C on Si's site next to N on O's site in alpha-quartz SiO2 in P3221 (charge 0, spin 1/2, about C1 symmetry, nucleus: Si with 3 O at 1.61 to 1.62 Å and 1 N at 1.74 Å, 1.74 Å from the atom with the most spin) was studied in DD-PBE0 on HSE06 geometries (remark: the isotropic part lacks core polarization), where its isotropic ²⁹Si hyperfine parameter A$_{iso}$ equals 44.5 MHz and its axial component b of the ²⁹Si hyperfine tensor (A∥ = a + 2b) equals -1.07 MHz.